First-principles data

[RPBE//rev-vdW-DF2] the reaction MoH2(cyclo[CCHCHCHCH])(Cp)* → MoH2(Cp)* + cyclo[CCHCHCHCH]* on Si-terminated tetragonal MoSi2(112) (remark: this method puts whole depositions too far uphill): ΔE of reaction with adsorbates at infinite separation = -0.43 eV
[rev-vdW-DF2//r2SCAN+rVV10] a-SiO2 (4.1 OH/nm²), reaction O-H* + Hf(NMe2)4 → O-Hf(NMe2)3* + HNMe2 (Hf(NMe2)4 = tetrakis(dimethylamido)hafnium) at a full inhibitor layer of 1,3-diisopropylimidazol-2-ylidene (bound by IiPr + H* → C9H17N2*; 0.7 per nm²), 1.45 nm² periodic slab model (remark: not checked against measurements; one patch of a glass that a learned potential made; the slab has a lower form): ΔE_rxn (separated reactants → adsorbed products) = -2.03 eV, ΔE_rxn (separated reactants → separated products) = -1.46 eV
[optB88-vdW//rev-vdW-DF2] CH3C(O)2CHC(CH3)O(a) → CH3C(CH)O(a) + CH3C(O)O(a) on the ruthenium (0001) surface (remark: not checked against measurements): ΔE of reaction with adsorbates at infinite separation = -1.13 eV
[RPBE//rev-vdW-DF2] the reaction MoCl5* + B* → MoCl4* + BCl* on Mo(111) (remark: this method puts whole depositions too far uphill): ΔE of reaction with adsorbates at infinite separation = 0.03 eV
[optB88-vdW//rev-vdW-DF2] dissociation of adsorbed SiCl2F into SiClF* and Cl* on Si-terminated t-WSi2(112) (tetragonal) (remark: not checked against measurements): ΔE of reaction with adsorbates at infinite separation = -0.25 eV
[r2SCAN+rVV10] Si0.5Ge0.5(100)-(2×1), with one F on each dimer atom, etch step (*Si)2(*SiF)GeF + F(g) → (*Si)2GeF2 + *SiF• (F• breaking the Ge-Si dimer bond, from the Ge side), initial first coordination shell of one Ge: F at 1.74 Å and Si at 2.40, 2.41, 2.46 Å, in-plane cell area 1.22 nm² (remark: not checked against measurements; one random arrangement of the alloy): ΔE_rxn (separated reactants → product) = -3.21 eV
[rev-vdW-DF2] the reaction CH3CH2CH2CH* → CH3CH2CH2C* + H* on Rh(211) (remark: not checked against measurements): ΔE of reaction with adsorbates at infinite separation = -0.56 eV
[RPBE//rev-vdW-DF2] reaction Al(EtCp)(CH3)* → Al(EtCp)* + CH3* on Al/Ni-terminated NiAl(110) (remark: this method puts whole depositions too far uphill): ΔE of reaction with adsorbates at infinite separation = -0.23 eV